Computed values

With a dielectric-dependent hybrid with spin–orbit coupling, we obtain for β-Al1.5In0.5O3/β-Al0.5Ga1.5O3 on β-Ga2O3(−201) a barrier height for electrons going from β-Al1.5In0.5O3 to β-Al0.5Ga1.5O3 of -0.632 eV, a calculated Eg(β-Al1.5In0.5O3) of 6.107 eV and a calculated Eg(β-Al0.5Ga1.5O3) of 5.409 eV.